Calculations on a largely disordered Ti3Be/a-HfO2 stack with DFT (r2SCAN) (remark: a learned potential made the glass; this method failed its lab check) yield an effective work function of 3.727 eV.

Calculations on a crystalline RuTa/a-HfO2 stack, with 2 interfacial O atoms per nm² with DFT (r2SCAN) (remark: a learned potential made the glass; this method failed its lab check) yield an effective work function of 4.123 eV.

With DFT (r2SCAN), we obtain for a Zr3In/a-Al2O3 stack (remark: a learned potential made the glass; this method failed a lab check: effective work function on HfO₂) an effective work function of 3.705 eV.

With DFT (r2SCAN), we obtain for a crystalline Pt/a-ZrO2 stack, with 4.5 interfacial O atoms per nm² (remark: a learned potential made the glass; this method failed its lab check) an effective work function of 5.929 eV.